First-principles data

RPBE + dilute-defect thermodynamics run on RhSi (Pnma), 0.2 at.% excess Si (remark: the same calculation in r2SCAN missed its lab check on diffusion in compounds; a lower path may exist) finished: sum of effective vacancy formation and migration energies for Rh vacancy diffusion along b at 300 °C = 3.14 eV, Arrhenius activation energy of Db for the Rh antisite-vacancy pair at 300 °C, including defect formation and migration = 9.26 eV, Arrhenius activation energy of Db for the Si antisite-vacancy pair at 300 °C, including defect formation and migration = 2.54 eV, effective diffusion activation energy parallel to b at 300 °C, divacancy mechanism, including formation and migration terms = 4.46 eV